Computed values

BaSr₄O₅ in No. 12 by vdW-DF-cx => ΔHf -3.0 eV/atom
CuHfAs₂ in No. 166 by DFT-PBEsol => ΔHf -0.3 eV/atom
Zr5Ru3 in P4/mmm by hybrid DFT (HSE06) => ΔHf -0.6 eV/atom
WMoRu₃Ag₃ in No. 38 by DFT (LDA) => ΔHf 0.4 eV/atom
HgAs₂ in No. 33 by hybrid DFT (HSE06) => ΔHf 0.0 eV/atom
CdPb2S3 in Immm by PET-OMat-S (machine-learned potential) => ΔHf -0.5 eV/atom
ZrPdNiAl in F-43m by DFT-PBEsol => ΔHf -0.7 eV/atom
Mg₃HgZn₄Se₈ in No. 156 by vdW-DF3-opt1 (remark: doubtful: it includes the strain energy of another functional's geometry) => ΔHf -0.8 eV/atom
Ga₄Al₂As₅Sb in No. 156 by DFT (LDA) (remark: doubtful: it includes the strain energy of another functional's geometry) => ΔHf -0.3 eV/atom
LiNbSe₃ in No. 161 by DFT (r2SCAN) => ΔHf -0.9 eV/atom
AgAlB₄ in No. 191 by DFT (LDA) (remark: doubtful: it includes the strain energy of another functional's geometry) => ΔHf 0.2 eV/atom
BaCo₂C₂ in No. 139 by BLYP => ΔHf -0.1 eV/atom
Zr₂TiSi₆ in No. 21 by vdW-DF2 => ΔHf -0.1 eV/atom
LiNaGa2S4 in I-4 by DFT (r2SCAN) => ΔHf -1.2 eV/atom
ZnSbS₃ in No. 12 by DFT (LDA) => ΔHf -0.3 eV/atom
Ge3Pb3C2 in R3m by DFT-PBEsol => ΔHf 0.6 eV/atom